Calculated properties

PBEsol run on Si defect model 509351 (atoms added: 1 C and 2 N, atoms removed: 1 Si) finished: energy from the start = -2.04 eV
PBEsol run on HfO2: polar orthorhombic HfO2 with 1 O, 1 Y and 2 H added, and 1 Hf removed, in charge state +1, structure 1fc0a2 finished: energy from the start = 0.31 eV